Task: estimate the r2SCAN+U result for YCrSbO6 (No. 163).
Answer: density 5.42 g/cm³ and energy above competing phases 51 meV/atom

Task: estimate the r2SCAN+rVV10 result for HgInAlS4 (No. 82).
Answer: density 4.62 g/cm³, energy above competing phases 27 meV/atom and cohesive energy 3.57 eV/atom

Q: What does r2SCAN+rVV10 give for Pd3Te4 (No. 12)?
A: The density is 8.47 g/cm³, the energy above competing phases is 12 meV/atom, the cohesive energy is 3.69 eV/atom and the states at Fermi level is 0.43 per eV per atom.

Q: What does DFT-r2SCAN give for BaCu2Sn2 (No. 129)?
A: The density is 7.09 g/cm³, the energy above competing phases is 65 meV/atom, the cohesive energy is 3.62 eV/atom and the states at Fermi level is 0.44 per eV per atom.

Q: What does DFT-r2SCAN give for Ga5As3Se3 (No. 25)?
A: The density is 5.08 g/cm³, the energy above competing phases is 6 meV/atom and the cohesive energy is 3.32 eV/atom.

Task: estimate the DFT-r2SCAN result for TaFeSi (No. 62).
Answer: density 10.77 g/cm³, energy above competing phases -64 meV/atom, cohesive energy 6.27 eV/atom and states at Fermi level 0.57 per eV per atom

Task: estimate the r2SCAN0 result for Ag8Bi7MoF32 (No. 12).
Answer: density 6.98 g/cm³ and energy above competing phases 36 meV/atom

Task: estimate the r2SCAN+U result for YbMnO3 (Pnma).
Answer: density 8.37 g/cm³, energy above competing phases 25 meV/atom and states at Fermi level 0.65 per eV per atom

Task: estimate the DFT-r2SCAN result for vasilite (Pd16S7).
Answer: density 8.82 g/cm³, energy above competing phases -3 meV/atom, cohesive energy 4.07 eV/atom and states at Fermi level 0.68 per eV per atom

Q: What does DFT-r2SCAN give for MgAg3Al (P21/c)?
A: The density is 7.31 g/cm³, the energy above competing phases is 23 meV/atom, the cohesive energy is 2.89 eV/atom and the states at Fermi level is 0.29 per eV per atom.

Task: estimate the r2SCAN+rVV10 result for CdIn2SnAs4 (No. 121).
Answer: density 5.63 g/cm³, energy above competing phases 1 meV/atom, cohesive energy 3.06 eV/atom and states at Fermi level 0.00 per eV per atom

Task: estimate the r2SCAN+rVV10 result for low-temperature trilithium arsenate.
Answer: density 3.24 g/cm³, energy above competing phases -146 meV/atom and cohesive energy 4.53 eV/atom
Experimentally, it has a density of 3.07 g/cm³ (orthorhombic, 288 K).

Task: estimate the DFT-r2SCAN result for MgPd14In (No. 123).
Answer: density 11.08 g/cm³, energy above competing phases 11 meV/atom, cohesive energy 4.09 eV/atom and states at Fermi level 1.16 per eV per atom

Task: estimate the DFT-r2SCAN result for HfNbN2 (No. 123).
Answer: density 11.13 g/cm³, energy above competing phases 131 meV/atom, cohesive energy 7.09 eV/atom and states at Fermi level 0.43 per eV per atom

Q: What does r2SCAN+rVV10 give for CdGaSbTe (No. 160)?
A: The density is 5.72 g/cm³, the energy above competing phases is 42 meV/atom and the cohesive energy is 2.73 eV/atom.

Q: What does r2SCAN+rVV10 give for In2SiS3 (No. 2)?
A: The density is 3.91 g/cm³, the energy above competing phases is 90 meV/atom and the cohesive energy is 3.79 eV/atom.